r²SCAN on r²SCAN+rVV10 geometries predicts that a surface Hf atom (bonded to 5 O, and to F of the adsorbate; 1.0 Å below the adsorbate-free surface's top heavy atom) beside the adsorbed product of the step MoF6 → MoF5* + F* on clean monoclinic HfO2(-111) surface (0.76 nm⁻² coverage) (remark: the product may have lower forms) has a Bader charge of Hf (ground state) of 2.67 e and a Bader charge of Hf (with the core hole, counting its charge) of 2.81 e.